DFT results

crystal, symmetry, case, theory, remark, result
InAl2N2As, Cm, "P substituting for N (site 1 of 4), 1 in 12", optB88-vdW, doubtful: it includes the strain energy of another functional's geometry, substitution energy 1.01 eV
CoIr, "I41/amd, No. 141", "(001) slab, thickness t = 7.4 Å", HSE06, -, magnetic moment 1.29 μB per atom